Simulation summary

compound  case  functional  remark  result
amorphous HfO2 surface with an OH density of 6.7 nm⁻²  reaction O-H* + O-Hf(NEtMe)3* → (O)2Hf(NEtMe)2* + HNEtMe (later ligand exchange; following O-H* + Hf(NEtMe)4 → O-Hf(NEtMe)3* + HNEtMe; the grafted Hf is bonded to two O and one OH of the surface), 1.19 nm² supercell  rev-vdW-DF2//r²SCAN+rVV10  r2SCAN+rVV10 missed its lab check on barriers; one patch of a glass that a learned potential made  energy barrier measured from the start of the path 0.18 eV; reverse barrier from the adsorbed products 0.42 eV
Si0.5Ge0.5(100)-(2×1) with the dangling bond of each dimer atom saturated by one H  reaction Ge-H* + SiHCl3 → Ge-Cl* + SiH2Cl2, surface cell area 1.22 nm²  r²SCAN+rVV10  this method missed its lab check on barriers; one random arrangement of the alloy  ΔE‡ (from the adsorbed state) 1.42 eV; ETS − E(separated reactants) 1.10 eV
amorphous SiO2 surface with an OH density of 4.1 nm⁻²  reaction O-H* + Si2H6 → O-SiH3* + SiH4, surface cell area 1.45 nm²  HSE06-D3(BJ)//r²SCAN+rVV10  r2SCAN+rVV10 missed its lab check on barriers; a higher saddle may lie on the way; an unconfirmed saddle; one patch of a glass that a learned potential made; the slab has a lower form  ΔE‡ (from the adsorbed state) 1.91 eV; ETS − E(separated reactants) 1.25 eV
hydroxylated α-Al2O3(0001), with 15.3 bridging OH per nm²  reaction O-H* + SiH3(NSi2H6) → O-SiH3* + disilazane (first ligand exchange), 1.37 nm² cell  ωB97M-V//r²SCAN+rVV10  r2SCAN+rVV10 missed its lab check on barriers  transition-state energy relative to the adsorbed state 1.02 eV; saddle-point energy relative to the separated reactants 0.37 eV; reverse barrier from the adsorbed products 1.66 eV; effective energy barrier including the desorption step (largest climb from any state to any later state) 1.02 eV
otherwise H-covered Si(001)-2×1  reaction Cl* + H* → HCl(g) (recombinative desorption) with one atom from each of two neighbouring top atoms that aren't dimerised (GeH-Cl and GeH-H), 2.36 nm² cell  r²SCAN+rVV10  this method missed its lab check on barriers; a higher saddle may lie on the way; a lower path may exist; the surface rearranged as it relaxed  forward activation energy 1.68 eV; reverse barrier from the adsorbed products 1.37 eV
clean Si(001)-2×1, with one C atom just under the site  reaction GeH4(g) → GeH3* + H* (dissociative adsorption) at the two atoms of one dimer (bare Si and bare Si), 2.36 nm² cell  HSE06-D3(BJ)//r²SCAN+rVV10  r2SCAN+rVV10 missed its lab check on barriers; a barrierless path may exist  transition-state energy relative to the adsorbed state 0.24 eV; saddle-point energy relative to the separated reactants -0.30 eV; backward reaction barrier 2.39 eV; overall kinetic barrier (largest cumulative energy climb between any state and a later one) 0.24 eV
Ge(100)-(2×1), with one H on each dimer atom  etch step (*Ge)2(*GeH)GeF + HF(g) → (*Ge)(*GeH)GeF2 + *GeH (HF breaking the Ge-Ge back bond), 1.28 nm² cell  rev-vdW-DF2//r²SCAN+rVV10  r2SCAN+rVV10 missed its lab check on barriers  intrinsic activation barrier (referenced to the adsorbed reactants) 1.63 eV; relative TS energy (separated reactants = 0) 1.12 eV; ΔE‡_rev 1.03 eV
W(110) (clean surface)  reaction [C2H3O2]* + MoOF4 → F* + [C2H3O2]MoOF3* at a full inhibitor layer of acetic acid (bound by AcOH → C2H3O2* + ½ H2; 7.4 per nm²), surface cell area 1.48 nm²  optB88-vdW//r²SCAN+rVV10  not checked against measurements; a higher saddle may lie on the way; from a constrained structure, not a true saddle; the adsorbed precursor is ionized, so this holds only at about one per cell  ΔE‡ (from the adsorbed state) 2.49 eV
β-Si3N4(0001) with a mixed termination of 6.0 NH2 nm⁻² and 6.0 NH nm⁻²  etch step (*N)2(*NH)SiF + HF(g) → (*N)2SiF2···*NH2 (HF adding across the Si-N back bond (to *NH); biaxially strained by +4%), cell area 1.62 nm²  r²SCAN+rVV10  this method missed its lab check on barriers; a higher saddle may lie on the way  intrinsic activation barrier (referenced to the adsorbed reactants) 1.16 eV; relative TS energy (separated reactants = 0) 0.42 eV; ΔE‡_rev 0.40 eV